DFT results

| Formula | System | Theory | Remark | Result |
|---|---|---|---|---|
| amorphous SiO2 with 4.1 OH per nm² | reaction [C2H3O2]* + HfCpCl3 → Cl* + [C2H3O2]Hf(C5H5)Cl2 (HfCpCl3 = trichloro(cyclopentadienyl)hafnium) at a full inhibitor layer of acetic acid (bound by AcOH + OH* → C2H3O2* + H2O; 3.4 per nm²), less one molecule per cell,, 1.45 nm² cell, gas at 10 Pa | transition-state theory on optB88-vdW//r2SCAN+rVV10 | not checked against measurements; an unconfirmed saddle; one patch of a glass that a learned potential made; the slab has a lower form; with estimated vibrations | log10 of the net rate per site in s⁻¹, ignoring competing reactions (150 °C) -1.2; log10 of the net rate per site in s⁻¹, ignoring competing reactions (250 °C) -1.2; log10 of the net rate per site in s⁻¹, ignoring competing reactions (350 °C) -1.1 |
| amorphous Al2O3 surface with an OH density of 7.2 nm⁻² | reaction [C2H5O]* + Mo(PhEt)2 → [C2H5O]Mo(PhEt)* + PhEt (Mo(PhEt)2 = bis(ethylbenzene)molybdenum) at a full inhibitor layer of ethanol (bound by EtOH + OH* → C2H5O* + H2O; 5.4 per nm²), A = 1.11 nm², P = 10 Pa | transition-state theory on rev-vdW-DF2//r2SCAN+rVV10 | not checked against measurements; an unconfirmed saddle; crowded by its periodic images; one patch of a glass that a learned potential made; the separated products may be too high; the slab has a lower form; with estimated vibrations | log10 of the net rate per site in s⁻¹, ignoring competing reactions (150 °C) -29.8; log10 of the net rate per site in s⁻¹, ignoring competing reactions (250 °C) -24.6; log10 of the net rate per site in s⁻¹, ignoring competing reactions (350 °C) -21.0 |
| amorphous HfO2 surface with an OH density of 6.7 nm⁻² | reaction O-H* + Hf(MeCp)2Me(OMe) → O-Hf(MeCp)2(OMe)* + CH4 (Hf(MeCp)2Me(OMe) = methoxo(methyl)bis(methylcyclopentadienyl)hafnium) at a full inhibitor layer of bis(dimethylamino)dimethylsilane (bound by SiMe2(NMe2)2 + H* → SiC4H12N* + C2H7N; 1.7 per nm²), A = 1.19 nm², P = 10 Pa | transition-state theory on ωB97M-V//r2SCAN+rVV10 | not checked against measurements; a surface atom is drawn up, over an unknown barrier; an unconfirmed saddle; one patch of a glass that a learned potential made; the separated products may be too high; with estimated vibrations | log10 of the net rate per site in s⁻¹, ignoring competing reactions (150 °C) -21.2; log10 of the net rate per site in s⁻¹, ignoring competing reactions (250 °C) -18.1; log10 of the net rate per site in s⁻¹, ignoring competing reactions (350 °C) -16.0 |
| a-Si3N4 with an areal density of 4.3 per nm² for NH2 and 4.3 per nm² for NH | reaction C2H3O2* + H2 → AcOH + H* at a full inhibitor layer of acetic acid (bound by AcOH + NH2* → C2H3O2* + NH3; 4.3 per nm²), A = 1.16 nm², P = 10 Pa | transition-state theory on rev-vdW-DF2//r2SCAN+rVV10 | r2SCAN+rVV10 missed its lab check on layers' densities and losses; its edge-sharing tetrahedra may be unusually reactive; one patch of a glass that a learned potential made; the loss may only thin the layer; the slab has a lower form | log10 of the net rate per site in s⁻¹, ignoring competing reactions (150 °C) -21.1; log10 of the net rate per site in s⁻¹, ignoring competing reactions (250 °C) -16.8; log10 of the net rate per site in s⁻¹, ignoring competing reactions (350 °C) -13.8; log10 of the net rate per site in s⁻¹, ignoring competing reactions (450 °C) -11.7 |
| bare Ru(0001) | reaction HfCl4 → HfCl3* + Cl* at a full inhibitor layer of benzaldehyde (bound by benzaldehyde → C7H5O* + ½ H2; 2.5 per nm²), less one molecule per cell,, 1.57 nm² cell, gas at 10 Pa | transition-state theory on rev-vdW-DF2//r2SCAN+rVV10 | not checked against measurements; an unconfirmed saddle; other bonds change too; the inhibitors move aside, over an unknown barrier; the product can fall back, so it assumes a further step that takes 1 s; with estimated vibrations | log10 of the net rate per site in s⁻¹, ignoring competing reactions (150 °C) 2.7; log10 of the net rate per site in s⁻¹, ignoring competing reactions (250 °C) 0.9; log10 of the net rate per site in s⁻¹, ignoring competing reactions (350 °C) -1.3 |
| bare W(110) surface | reaction SiPh(OMe)3 → SiPh(OMe)2* + OMe* (SiPh(OMe)3 = trimethoxy(phenyl)silane), A = 1.13 nm², P = 10 Pa | transition-state theory on rev-vdW-DF2//r2SCAN+rVV10 | this method missed its lab check on sticking probabilities; crowded by its periodic images; the product can fall back, so it assumes a further step that takes 1 s | log10 of the net rate per site in s⁻¹, ignoring competing reactions (150 °C) 3.0; log10 of the net rate per site in s⁻¹, ignoring competing reactions (250 °C) 2.3; log10 of the net rate per site in s⁻¹, ignoring competing reactions (350 °C) 1.9; log10 of the net rate per site in s⁻¹, ignoring competing reactions (450 °C) 1.5 |
| bare TiN(100) surface | reaction [C2H3O2]* + MoCp2H2 → H* + [C2H3O2]MoH(C5H5)2* (MoCp2H2 = bis(cyclopentadienyl)dihydridomolybdenum) at a full inhibitor layer of acetic acid (bound by AcOH → C2H3O2* + ½ H2; 5.6 per nm²), less one molecule per cell,, A = 1.78 nm², P = 10 Pa | transition-state theory on r2SCAN+rVV10 | not checked against measurements; a spectator ligand has slipped on or left its metal; from a constrained structure, not a true saddle; the constraint may raise the top; the product can fall back, so it assumes a further step that takes 1 s; with estimated vibrations | log10 of the net rate per site in s⁻¹, ignoring competing reactions (150 °C) -31.1; log10 of the net rate per site in s⁻¹, ignoring competing reactions (250 °C) -27.5; log10 of the net rate per site in s⁻¹, ignoring competing reactions (350 °C) -25.3 |
| bare Cu(111) | reaction PhPO3H2 → C6H6O3P* + H* (by C-H scission; PhPO3H2 = phenylphosphonic acid), 0.88 nm² cell, gas at 10 Pa | transition-state theory on rev-vdW-DF2//r2SCAN+rVV10 | this method missed its lab check on sticking probabilities; assumes that the H is carried off; with estimated vibrations | log10 of the net rate per site in s⁻¹, ignoring competing reactions (150 °C) -8.2; log10 of the net rate per site in s⁻¹, ignoring competing reactions (250 °C) -6.8; log10 of the net rate per site in s⁻¹, ignoring competing reactions (350 °C) -5.9; log10 of the net rate per site in s⁻¹, ignoring competing reactions (450 °C) -5.1 |